Calculated properties

We ran RPBE + harmonic transition-state theory on rescaled r²SCAN geometries and vibrations on interstitial helium diffusion in Ru$_{2}$Al$_{3}$ (space group I4/mmm) (in the slowest direction, along [001]) (remark: not checked against measurements; most of the impurity would be trapped at vacancies, so a measured diffusivity would be lower; reaching this path from the most stable site may cost more) and found that its log10 of the diffusion coefficient in m²/s at 100 °C is -21.2, its log10 of the diffusion coefficient in m²/s at 400 °C is -14.3, its log10 of the diffusion coefficient in m²/s at 800 °C is -11.2, its effective activation energy of diffusivity, −k$_{B}$ d(ln D)/d(1/T), at 400 °C is 1.13 eV and its log₁₀[D₀/(m² s⁻¹)] at 400 °C is -5.8.
When interstitial argon diffusion in Mo$_{3}$Al (space group Pm$\bar{3}$n) is calculated with PBEsol + harmonic transition-state theory on rescaled r²SCAN geometries and vibrations (remark: not checked against measurements; most of the impurity would be trapped at vacancies, so a measured diffusivity would be lower), the log10 of the diffusion coefficient in m²/s at 100 °C is -12.7, the log10 of the diffusion coefficient in m²/s at 400 °C is -10.1, the log10 of the diffusion coefficient in m²/s at 800 °C is -8.9, the effective activation energy of diffusivity, −k$_{B}$ d(ln D)/d(1/T), at 400 °C is 0.43 eV and the log₁₀[D₀/(m² s⁻¹)] at 400 °C is -6.8.
We ran r²SCAN + harmonic transition-state theory on an extra O atom in amorphous Ti47N33O20 (mean over cells, no tunneling) (remark: not checked against measurements; the glass itself settled at a site, which makes this unsure; a cell of the glass isn't fully settled; the settled glass's own saddles weren't calculated, which makes the barrier unsure; a most stable site has a host atom moved to another place, and a lower one may have been missed; one hop may have a higher saddle; an unconverged hop may be higher; mostly host atoms move at a saddle, so the prefactor is poor; exchange with the host's own atoms wasn't searched, and may be easier; for H in metallic glasses such barriers are mostly above the measured ones; a learned potential made the glass; may be off by several orders of magnitude) and found that its log10 of the diffusion coefficient in m²/s at 25 °C is -53.4, its log10 of the diffusion coefficient in m²/s at 100 °C is -44.0 and its log10 of the diffusion coefficient in m²/s at 400 °C is -27.3.
When interstitial bromine diffusion in W (space group Pm$\bar{3}$n) is calculated with r²SCAN+rVV10 + harmonic transition-state theory on rescaled r²SCAN geometries and vibrations (remark: not checked against measurements; the small cell strains the saddle, raising its energy; most of the impurity would be trapped at vacancies, so a measured diffusivity would be lower), the log10 of the diffusion coefficient in m²/s at 100 °C is -16.7, the log10 of the diffusion coefficient in m²/s at 400 °C is -12.0, the log10 of the diffusion coefficient in m²/s at 800 °C is -9.8, the effective activation energy of diffusivity, −k$_{B}$ d(ln D)/d(1/T), at 400 °C is 0.78 eV and the log₁₀[D₀/(m² s⁻¹)] at 400 °C is -6.2.
We ran r²SCAN+rVV10 + harmonic transition-state theory on rescaled r²SCAN geometries and vibrations on interstitial boron diffusion in Ti$_{2}$AlN (space group P6$_{3}$/mmc) (in the fastest direction, within the (001) plane) (remark: not checked against measurements) and found that its log10 of the diffusion coefficient in m²/s at 100 °C is -22.7, its log10 of the diffusion coefficient in m²/s at 400 °C is -15.5, its log10 of the diffusion coefficient in m²/s at 800 °C is -12.2, its effective activation energy of diffusivity, −k$_{B}$ d(ln D)/d(1/T), at 400 °C is 1.19 eV and its log₁₀[D₀/(m² s⁻¹)] at 400 °C is -6.6.
When interstitial nitrogen diffusion in Re (space group P6$_{3}$/mmc) (in the slowest direction, within the (001) plane) is calculated with RPBE + harmonic transition-state theory on rescaled r²SCAN geometries and vibrations (remark: the same calculation in r2SCAN missed its lab check on diffusivities), the log10 of the diffusion coefficient in m²/s at 100 °C is -30.3, the log10 of the diffusion coefficient in m²/s at 400 °C is -19.3, the log10 of the diffusion coefficient in m²/s at 800 °C is -14.1, the effective activation energy of diffusivity, −k$_{B}$ d(ln D)/d(1/T), at 400 °C is 1.84 eV and the log₁₀[D₀/(m² s⁻¹)] at 400 °C is -5.5.
When interstitial fluorine diffusion in PtAl$_{2}$ (space group Fm$\bar{3}$m) is calculated with PBEsol + harmonic transition-state theory on rescaled r²SCAN geometries and vibrations (remark: not checked against measurements; the lowest interstitial has a host atom off its site, which may take a high barrier to reach; in the undisturbed crystal it would dissolve less, bind to vacancies more strongly and perhaps move faster; an unconverged hop may be higher; reaching this path from the most stable site may cost more), the log10 of the diffusion coefficient in m²/s at 100 °C is -16.3, the log10 of the diffusion coefficient in m²/s at 400 °C is -12.4, the log10 of the diffusion coefficient in m²/s at 800 °C is -10.5, the effective activation energy of diffusivity, −k$_{B}$ d(ln D)/d(1/T), at 400 °C is 0.66 eV and the log₁₀[D₀/(m² s⁻¹)] at 400 °C is -7.4.
When interstitial boron diffusion in Mo$_{3}$Si (space group Pm$\bar{3}$n) is calculated with PBEsol + harmonic transition-state theory on rescaled r²SCAN geometries and vibrations (remark: not checked against measurements; most of the impurity would be trapped at vacancies, so a measured diffusivity would be lower), the log10 of the diffusion coefficient in m²/s at 100 °C is -11.1, the log10 of the diffusion coefficient in m²/s at 400 °C is -9.3, the log10 of the diffusion coefficient in m²/s at 800 °C is -8.4, the effective activation energy of diffusivity, −k$_{B}$ d(ln D)/d(1/T), at 400 °C is 0.30 eV and the log₁₀[D₀/(m² s⁻¹)] at 400 °C is -7.0.
We ran r²SCAN+rVV10 + harmonic transition-state theory on rescaled r²SCAN geometries and vibrations on interstitial nitrogen diffusion in Ag (space group Fm$\bar{3}$m) (remark: the same calculation in r2SCAN missed its lab check on diffusivities) and found that its log10 of the diffusion coefficient in m²/s at 100 °C is -15.3, its log10 of the diffusion coefficient in m²/s at 400 °C is -11.3, its log10 of the diffusion coefficient in m²/s at 800 °C is -9.4, its effective activation energy of diffusivity, −k$_{B}$ d(ln D)/d(1/T), at 400 °C is 0.67 eV and its log₁₀[D₀/(m² s⁻¹)] at 400 °C is -6.3.
We ran PBEsol + harmonic transition-state theory on rescaled r²SCAN geometries and vibrations on interstitial helium diffusion in IrO$_{2}$ (space group P4$_{2}$/mnm) (in the slowest direction, within the (001) plane) (remark: not checked against measurements; rough, as the barrier is comparable to kT) and found that its log10 of the diffusion coefficient in m²/s at 100 °C is -27.8, its log10 of the diffusion coefficient in m²/s at 400 °C is -18.4, its log10 of the diffusion coefficient in m²/s at 800 °C is -14.0, its effective activation energy of diffusivity, −k$_{B}$ d(ln D)/d(1/T), at 400 °C is 1.56 eV and its log₁₀[D₀/(m² s⁻¹)] at 400 °C is -6.7.